First-principles data

crystal, system, functional, remark, ⁶⁹Ga isotropic hyperfine coupling [MHz], axial hyperfine coupling constant b of ⁶⁹Ga (with A∥ = a + 2b) [MHz]
GaN, "Rhᵢ, charge +2, spin 1/2, about Cs symmetry, nucleus: Ga with 4 N at 1.82 to 2.11 Å and 1 Rh at 2.30 Å, 2.3 Å from the atom with the most spin, mean of 2 alike", r2SCAN on HSE06 geometries, the isotropic part lacks core polarization; in a test radical the isotropic part was over 25% off the all-electron value, -33.0, 2.41